Calculated properties

- cubic Ca6Si2NF (Fm-3m): HLE17 hole mass (harmonic mean over directions) 0.147 m_e
- monoclinic C6H9N3S2 (P2_1): rVV10 (remark: doubtful) hole mass (harmonic mean over directions) 3.254 m_e
- hexagonal MgHCl (P6_3/mmc), +0.75% biaxial strain parallel to (11-20): r2SCAN hole mass (harmonic mean over directions) 0.862 m_e, energy relative to the unstrained cell 0.325 meV/atom, mean in-plane stress, positive in tension 0.411 GPa
- rhombohedral Rb3SbF6 (R3), -2% biaxial strain parallel to (0001): PBEsol+D3(BJ) (remark: doubtful) hole mass (harmonic mean over directions) 8.454 m_e
- rhombohedral ZnGa2GeO6 (R3): PBEsol hole mass (harmonic mean over directions) 1.982 m_e, shear modulus (Hill average) 80.43 GPa, Young's modulus (Hill average) 213.4 GPa, elastic constant C11 360.4 GPa, elastic constant C12 174.3 GPa
- triclinic C4H5NO4S (P-1), +2% biaxial strain parallel to (100): rVV10 hole mass (harmonic mean over directions) 4.463 m_e, energy relative to the unstrained cell 0.314 meV/atom, mean in-plane stress, positive in tension 0.261 GPa
- anatase TiO2 (I41/amd), +2.25% shear strain between [001] and [110]: vdW-DF-cx (remark: doubtful) hole mass (harmonic mean over directions) 1.411 m_e [lab value: unstrained TiO2 (anatase, I41/amd): hole mass 0.8 m_e (298 K)]
- tetragonal ordered Cd0.5Hg0.5BeS2 (I-42m): TPSS hole mass (harmonic mean over directions) 0.400 m_e
- monoclinic MgHg2S3 (Cm): GLLB-SC hole mass (harmonic mean over directions) 0.339 m_e
- cubic SiH4 (I-43m), -2.4% biaxial strain parallel to (111): HSE06+D3 (remark: doubtful) hole mass (harmonic mean over directions) 1.350 m_e
- rhombohedral Pb3CdS2Se2 (R3m), -0.75% biaxial strain parallel to (11-20): r²SCAN+rVV10 hole mass (harmonic mean over directions) 0.306 m_e
- tetragonal C6H8FNSe2 (P4_1): r²SCAN+D3(BJ) (remark: doubtful: the cell isn't fully relaxed) hole mass (harmonic mean over directions) 2.510 m_e
- triclinic C8H16N2O8S2 (P-1), pressure: 1.5 GPa: rVV10 (remark: doubtful) hole mass (harmonic mean over directions) 7.018 m_e
- monoclinic ordered Cs0.5Rb0.5Cu2Cl2I (Pm): PBEsol (remark: doubtful) hole mass (harmonic mean over directions) 2.410 m_e
- rhombohedral Al6MoO12 (R-3): mBJ (remark: doubtful) hole mass (harmonic mean over directions) 3.378 m_e
- monoclinic CdGe2Br6 (C2/m): rev-vdW-DF2 hole mass (harmonic mean over directions) 1.106 m_e, median energy of the optical transitions 4.974 eV